Calculated properties

LAK on r2SCAN geometries run on low-density a-InGaZnO4 model with ρ = 5.53 g·cm⁻³, Ga atom (bonded to 5 O; 3.93 Å from the defect) at an O vacancy (charge +2; the missing O was bonded to 2 In and 1 Ga; nearest metals In at 2.4 Å, In at 2.5 Å, Ga at 2.9 Å, Ga at 3.0 Å and Zn at 3.1 Å) (remark: such values missed their lab check; a learned potential made the glass) finished: ⁷¹Ga quadrupolar coupling constant C_Q = 20.1 MHz